First-principles data

Calculations on rhombohedral ordered In0.2Ga0.4Al0.4P (11-20) [#160] (film thickness 3.9 Å) with vdW-DF2 (remark: doubtful: it includes the strain energy of another functional's geometry) yield a surface energy of 0.65 J/m2.

Calculations on orthorhombic PdNiGe2 (100) [#31] (film thickness 3.6 Å) with PBE yield a surface energy of 0.99 J/m2.

With PW91, we obtain for L12 Fe3Pt (111) [#221] (film thickness 4.2 Å) (remark: doubtful: it includes the strain energy of another functional's geometry) a surface energy of 2.07 J/m2.

With r2SCAN+D3(BJ), we obtain for the (001) surface plane of sylvite (KCl) (film thickness 18.7 Å) (remark: doubtful: it includes the strain energy of another functional's geometry) a surface energy of 0.22 J/m2. In experiments on the (001) surface of KCl (Fm-3m), the surface energy is 0.11 J/m² (single crystal, (001) face, 298 K, in air, cleavage).

With MACE-MPA-0+D3(BJ) (machine-learned potential), we obtain for orthorhombic ordered Cd0.8Hg0.2Te (100) [#44] (film thickness 9.4 Å) a surface energy of 0.31 J/m2.

Calculations on the (111) surface of Nb [Im-3m] (6.6 Å film) with EAM (force field) yield a surface energy of 2.50 J/m2. Measurements on Nb (Im-3m) find a mean surface energy of 2.1 J/m² (high temperature, printed temperature unit doubtful).

With PBE, we obtain for the (100) surface of CuIn2PS2 [I-4m2] (8.0 Å film) (remark: doubtful: it includes the strain energy of another functional's geometry) a surface energy of 0.46 J/m2.

Calculations on the (001) surface of bcc Fe [Im-3m] (4.2 Å film) with PBEsol yield a surface energy of 3.02 J/m2. When Fe (Im-3m) is measured, the mean surface energy is 1.95 J/m².

With PBEsol, we obtain for the (010) surface of ScNbGa2Sb2 [Amm2] (5.9 Å film) a surface energy of 1.22 J/m2.

With SevenNet-l3i5 (machine-learned potential), we obtain for monoclinic ordered Mg0.25Zn0.75O (010) [#8] (film thickness 8.1 Å) a surface energy of 1.00 J/m2.

With EAM (force field), we obtain for bcc Ta (110) (film thickness 14.1 Å) a surface energy of 1.97 J/m2. In experiments on Ta (bcc, Im-3m), the mean surface energy is 2.8 J/m².

With LDA, we obtain for rhombohedral ordered In0.5Al0.5N (11-20) [#160] (film thickness 5.0 Å) (remark: doubtful: it includes the strain energy of another functional's geometry) a surface energy of 1.96 J/m2.

With PBEsol, we obtain for monoclinic ordered NiGe0.5Si0.5 (001) [#4] (film thickness 4.6 Å) a surface energy of 0.87 J/m2.

With optB86b-vdW, we obtain for rhombohedral CdSnTe2 (11-20) [#166] (film thickness 4.4 Å) (remark: doubtful: it includes the strain energy of another functional's geometry) a surface energy of 0.31 J/m2.

Calculations on monoclinic MgHfTiO5 (100) [#12] (film thickness 10.0 Å) with PBEsol yield a surface energy of 1.43 J/m2.

Calculations on hexagonal AlB2 (11-20) [#191] (film thickness 7.5 Å) with PBEsol yield a surface energy of 2.34 J/m2.

With PET-MAD-S 1.6+D3(BJ) (machine-learned potential), we obtain for monoclinic In2Al2BAs5 (010) [#8] (film thickness 7.9 Å) a surface energy of 0.75 J/m2.

Calculations on rutile GeO2 (100) (film thickness 6.6 Å) with PBE+D3(BJ) (remark: doubtful: it includes the strain energy of another functional's geometry) yield a surface energy of 1.15 J/m2.

Calculations on monoclinic ZnSnO3 (100) [#12] (film thickness 19.0 Å) with PBE yield a surface energy of 0.60 J/m2.

With PET-OMAD-S (machine-learned potential), we obtain for rhombohedral ordered Mg0.5Hg0.5S0.75Se0.25 (11-20) [#160] (film thickness 8.4 Å) a surface energy of 0.36 J/m2.

With LDA, we obtain for wurtzite AlN (10-10) (film thickness 13.5 Å) (remark: doubtful: it includes the strain energy of another functional's geometry) a surface energy of 2.44 J/m2.

With PBEsol, we obtain for cubic PdCd3 (111) [#221] (film thickness 9.6 Å) a surface energy of 0.79 J/m2.

With vdW-DF-cx, we obtain for the (11-20) surface of Mg3P2 [P-3m1] (10.3 Å film) (remark: doubtful: it includes the strain energy of another functional's geometry) a surface energy of 1.10 J/m2.

Calculations on tetragonal ZrGeSb (101) [#129] (film thickness 6.9 Å) with LDA yield a surface energy of 1.45 J/m2.

With PET-OMat-S (machine-learned potential), we obtain for fcc Cd (111) (film thickness 17.7 Å) a surface energy of 0.32 J/m2. Experiment gives Cd (phase not stated) a mean surface energy of 0.67 J/m² (573 K).

With PBE, we obtain for 4H-Au (0001) (film thickness 12.0 Å) a surface energy of 0.92 J/m2. Measurements on Au (Fm-3m) find a mean surface energy of 1.4 J/m² (solid-vapor).

With MACE-MPA-0 (machine-learned potential), we obtain for the (10-10) surface of MgAl [R-3m] (4.4 Å film) a surface energy of 0.76 J/m2.

Calculations on the (001) surface of rock-salt CsCl [Fm-3m] (13.8 Å film) with SCAN (remark: doubtful: it includes the strain energy of another functional's geometry) yield a surface energy of 0.11 J/m2.

With revPBE, we obtain for the (100) surface of ZrNiSi2 [Pmn21] (7.7 Å film) (remark: doubtful: it includes the strain energy of another functional's geometry) a surface energy of 1.17 J/m2.

With PBE, we obtain for tetragonal PtBi2 (100) [#139] (film thickness 6.8 Å) a surface energy of 0.59 J/m2.

With PBEsol, we obtain for cubic HfSiO4 (110) [#216] (film thickness 5.8 Å) a surface energy of 1.54 J/m2.

With PBEsol, we obtain for the (110) surface of B2 HfCo [Pm-3m] (11.0 Å film) (remark: not the ground state) a surface energy of 1.88 J/m2.